Calculated properties

Pd9ZrCa2 in P4/mmm, no. 123, neutral antisite Zr on the Ca sublattice, 24-atom host supercell, chemical potentials taken from the elemental phases / OFR2 (remark: doubtful: it includes the strain energy of another functional's geometry) / defect formation enthalpy ΔH_f -1.5 eV
PtHf3Se8 in P-3m1, no. 164, neutral Hf vacancy (site 2 of 2), 36-atom host supercell, chemical potentials taken from the elemental phases / HSE06+D3(BJ) (remark: doubtful: it includes the strain energy of another functional's geometry) / defect formation enthalpy ΔH_f 9.3 eV